First-principles data

According to PBE0-D3(BJ) on r2SCAN+rVV10 geometries, the reaction Si-OH + HF → Si-F + H2O of one molecule with one Si-OH bond in amorphous SiO₂ (OH/Si = 1/6, modeled as Si₃₆O₇₅H₆) (one typical bond, r(Si–O) = 1.61 Å, CN(attacked Si) = 4 O, CN(leaving O) = 1 H + 1 Si, θ at O = 127° relative to the bond) (remark: the same calculation in r2SCAN+rVV10 missed its lab check on reaction energies; the glass is a bond-switching model) has a reaction energy (relative to the gas-phase molecule and pristine glass, by-product in the gas phase, negative if exothermic) of -0.25 eV.

At the transition-state theory on rev-vdW-DF2//r2SCAN+rVV10 level, the reaction [C2F3O2]* + Hf(NMe2)4 → NMe2* + [C2F3O2]Hf(NMe2)3 (Hf(NMe2)4 = tetrakis(dimethylamido)hafnium) at a full inhibitor layer of CF3COOH (bound by CF3COOH + OH* → C2O2F3* + H2O; 3.4 per nm²), less one molecule per cell, on a-SiO₂ (4.1 OH/nm²) (cell footprint 1.45 nm², gas pressure set to 10 Pa) (remark: not checked against measurements; a higher saddle may lie on the way; an unconfirmed saddle; one patch of a glass that a learned potential made; the separated products may be too high; the slab has a lower form; with estimated vibrations) shows a log₁₀ of the net reaction rate per surface site (s⁻¹) at 150 °C, side reactions ignored of -3.6, a log₁₀ of the net reaction rate per surface site (s⁻¹) at 250 °C, side reactions ignored of -3.9 and a log₁₀ of the net reaction rate per surface site (s⁻¹) at 350 °C, side reactions ignored of -4.1.